Computed values

* MgCu4P2 (P42/mnm): r2SCAN meta-GGA single-crystal elastic constant C11 192 GPa, single-crystal elastic constant C12 70.9 GPa, single-crystal elastic constant C13 89.2 GPa, single-crystal elastic constant C33 167 GPa, single-crystal elastic constant C44 50.5 GPa, single-crystal elastic constant C66 35.7 GPa
* TiP-type HfAs (P6<sub>3</sub>/mmc): r2SCAN meta-GGA real permittivity ε′ at 633 nm -2.6, imaginary permittivity ε″ at 633 nm 18
* CH<sub>14</sub>CoN<sub>11</sub>O<sub>7</sub> (I4<sub>1</sub>md): r2SCAN with spin–orbit coupling valence-band spin splitting Δ<sub>v</sub> 3 meV, CB spin splitting 0.00 meV
* NiHgF<sub>2</sub> (Fdd2): r2SCAN+U largest spin magnetic moment in an atom-centered sphere 1.69 μB, average spin splitting within 1 eV below the valence band maximum 0.065 eV, average spin splitting within 1 eV above the conduction band minimum 0.077 eV, stabilization energy of the best altermagnetic state over the best competing magnetic state 0.6 meV per magnetic atom
* PuMn<sub>2</sub>Na<sub>3</sub>S<sub>6</sub> (C2/m): HSE06 hybrid DFT calculated E<sub>g</sub> (one spin channel) 3.64 eV
* Mn<sub>2</sub>TlSbCl<sub>8</sub> (C2/m): r2SCAN+U+rVV10 energy above the hull (EAH) 136 meV/atom, ρ 3.55 g/cc, formation energy per atom including spin-orbit coupling -1.208 eV per atom
* Sc2FeRu3 (R-3m): r2SCAN meta-GGA number of electrons in occupied 3d states per Sc atom 1.8, band center ε_3d − E<sub>F</sub> of occupied Sc states -2.04 eV, number of electrons in occupied 3d states per Fe atom 6.6, band center ε_3d − E<sub>F</sub> of occupied Fe states -3.00 eV, number of electrons in occupied 4d states per Ru atom 7.4, band center ε_4d − E<sub>F</sub> of occupied Ru states -2.73 eV
* WC-type TaN: r2SCAN meta-GGA (remark: metallic, and in good metals electrons carry most of the heat) B/G ratio 1.40, compressional wave velocity 6.85 km/s, transverse sound velocity 4.14 km/s, average elastic wave velocity v<sub>m</sub> 4.58 km/s, Debye temperature (Θ<sub>D</sub>) 618 K, minimum phonon thermal conductivity 1.7 W/m·K
* Sr<sub>3</sub>NaSb<sub>2</sub>H (Immm): HSE06 hybrid DFT calculated band gap 1.47 eV
* KPuO4 (C2/c): r2SCAN shifted to the HSE06 gap refractive index n for 589 nm light polarised at 48° to the c axis 2.02, principal refractive index at 589 nm (32° from a) 2.25, refractive index at 589 nm for light polarized along b 2.25
* ThCdTeO<sub>6</sub> (P-31c): r2SCAN meta-GGA main component V<sub>zz</sub> of the EFG tensor at Te 0.76 ×10²¹ V/m², Te-site field-gradient asymmetry parameter 0.00, main component V<sub>zz</sub> of the EFG tensor at O 10.3 ×10²¹ V/m², O-site field-gradient asymmetry parameter 0.54, magnitude of the O quadrupole coupling constant 6.41 MHz, highest-frequency O NQR line 1.83 MHz
* PaGdRa<sub>2</sub>O<sub>6</sub> (Fm-3m): r2SCAN meta-GGA number of electrons in occupied 5d states per Gd atom 1.3, gadolinium 5d band centre (filled states only, valence band top at zero) -2.51 eV, number of electrons in occupied 4f states per Gd atom 7.1, gadolinium 4f band centre (filled states only, valence band top at zero) -1.98 eV, number of electrons in occupied 6d states per Pa atom 1.8, protactinium 6d band centre (filled states only, valence band top at zero) -2.91 eV